formula  system  functional  mean sulfur-ruthenium bond length to the surface [angstrom]  average Bader partial charge of the largest surface-bound fragment of a molecule [e]  dipole moment change per cell with respect to the uninhibited surface (positive end outward = positive) [e Å]
Ru (0001), bare  inhibitor layer of 1-octanethiol (bound by OctSH → C8H17S* + ½ H2), inhibitor coverage 0.6 nm⁻² (molecules), 1.57 nm² cell  r2SCAN+rVV10  2.30  -0.32  0.88